Computed values

PET-MAD-S 1.6 (machine-learned potential) predicts that BaMg4Pb2Si (P4/mmm) has a bulk modulus K of 40 GPa.
PBEsol gives CuSc3As2Te2 (P-4m2) a lowest zone-center optical phonon frequency (negative if imaginary) of 24.07 cm⁻¹.
PBEsol gives Al4InNPAs3 (Cm) (lattice parameters set to Al4GaNPAs3 values) a lowest zone-center optical phonon frequency (negative if imaginary) of 67.94 cm⁻¹.
WC gives RbSnAs (R3m) an electron band mass of 0.08 m0.